CH2F2/C54-TiSi2(001), clean surface, coverage 0.64 per nm², intact; r2SCAN+rVV10 (remark: the thin slab distorts; the surface is metastable, as it has a lower form); shortest F-Ti bond length between adsorbate and surface 2.22 angstrom; largest change in C-F bond length on adsorption 0.055 angstrom; largest change in C-H bond length on adsorption -0.003 angstrom